First-principles data

Formula	Symmetry	Theory	Conduction-band effective mass [mₑ]
ordered Cs0.25Rb0.25Li0.5Br0.5Cl0.5	No. 38	MS1	0.46